With r2SCAN meta-GGA, we obtain for ThNa2As2 (P-3m1) a V/N of 26.4 Å^3/atom.
With DFT (PBEsol), we obtain for Cs2GeF2Cl4 (I4/mmm) (under biaxial strain of +1% in the (001) plane) a V/N of 28.0 Å^3/atom.
Calculations on Sc7InN8 (P4/mmm) with PBE0 yield a V/N of 11.5 Å^3/atom.
With r2SCAN meta-GGA, we obtain for Pb2Rb2STe2 (C2/m) a V/N of 41.7 Å^3/atom.
With WC, we obtain for NbMo5 (Cmmm) a V/N of 15.8 Å^3/atom.
Calculations on YIrSi3 (I4mm) with HSE06 hybrid DFT yield a V/N of 16.9 Å^3/atom.
Calculations on YRb2SbTe4 (P2/m) with DFT (PBEsol) yield a V/N of 36.3 Å^3/atom.
Calculations on Mn3Si4 (I4/mmm) with PET-OMat-S (machine-learned potential) yield a V/N of 11.2 Å^3/atom.
With SevenNet-0 (machine-learned potential), we obtain for CuAuRb2Se2 (C2/m) (+1% uniaxial strain parallel to [001]) a V/N of 34.9 Å^3/atom.
Calculations on Al4NP2Sb (P-4m2) with r2SCAN meta-GGA yield a V/N of 19.1 Å^3/atom.
With r2SCAN meta-GGA, we obtain for ordered Ga0.5Al0.5P0.75Sb0.25 (R3m) a V/N of 22.4 Å^3/atom.
Calculations on Hf2PbCaO6 (Imm2) (under biaxial strain of +3% in the (100) plane) with SevenNet-0 (machine-learned potential) yield a V/N of 14.1 Å^3/atom.
Calculations on Hf3S4Se2 (P31m) with rev-vdW-DF2 yield a V/N of 23.1 Å^3/atom.
Calculations on RuAgNb (P63/mmc) with r2SCAN meta-GGA yield a V/N of 16.2 Å^3/atom.
Calculations on Ag2La2O5 (C2/m) with r2SCAN meta-GGA yield a V/N of 15.2 Å^3/atom.
With DFT-LDA, we obtain for Al2NiRh (Fm-3m) a V/N of 12.3 Å^3/atom.